Calculated properties

r2SCAN+SOC run on Pd₂P (Cmc2₁) (remark: doubtful: it includes the strain energy of another functional's geometry) finished: formation enthalpy = -0.44 eV/atom
HSE06 run on Y₆Ru₅Ag (Immm) (remark: doubtful: it includes the strain energy of another functional's geometry) finished: formation enthalpy = -0.44 eV/atom
MACE-MPA-0 (machine-learned potential) run on Ta₂AlO₆ (P4₂/mnm) finished: formation enthalpy = -2.99 eV/atom
r2SCAN run on Au4Ag3Cd2 (C2/m) finished: formation enthalpy = -0.15 eV/atom
SevenNet-l3i5+D3(BJ) (machine-learned potential) run on CsMo₃Te₃ (P6₃/m) finished: formation enthalpy = -0.48 eV/atom
PET-OMat-S+D3(BJ) (machine-learned potential) run on Ga5As4Sb (I-4) finished: formation enthalpy = -0.24 eV/atom
PBEsol run on SrY₂S₃ (P3̄m1) finished: formation enthalpy = -2.17 eV/atom
r2SCAN+D3(BJ) run on ordered SiSbTe₀.₅S₂.₅ (P1) finished: formation enthalpy = -0.43 eV/atom
PBEsol run on ordered In₀.₈Ga₀.₂P₀.₄As₀.₆ (C2) finished: formation enthalpy = -0.22 eV/atom
LDA run on VSn₃SSe₇ (Cm) (remark: doubtful: it includes the strain energy of another functional's geometry) finished: formation enthalpy = -0.34 eV/atom
rev-vdW-DF2 run on Hf₂ZrSnSe₈ (C2/m) finished: formation enthalpy = -1.05 eV/atom
r2SCAN+D3(BJ) run on CaGeSeO₆ (P312) finished: formation enthalpy = -1.78 eV/atom